First-principles data

HSE06 on r²SCAN+rVV10 geometries predicts that layered hexagonal (held flat) AlN with Zn on 8.33% of the cation sites and Hf on 8.33% of the cation sites (clamped to the wurtzite phase's (0001) plane at -2% biaxial strain, one quasi-random Al40Zn4Hf4N48 cell) (remark: not checked against measurements) has a VBM relative to the wurtzite film's VBM (anion-aligned) of 1.11 eV and a lowest unoccupied eigenvalue with the wurtzite film's set to zero (anion alignment) of 0.64 eV.

HSE06 on r²SCAN+rVV10 geometries predicts that layered hexagonal AlN co-doped with 8.33 cat% Zn and 8.33 cat% Zr, held flat (on a wurtzite-phase (0001) template at 0% epitaxial strain, single quasirandom Al40Zn4Zr4N48 supercell) (remark: not checked against measurements) has a VBM relative to the wurtzite film's VBM (anion-aligned) of 0.97 eV and a lowest unoccupied eigenvalue with the wurtzite film's set to zero (anion alignment) of 0.35 eV.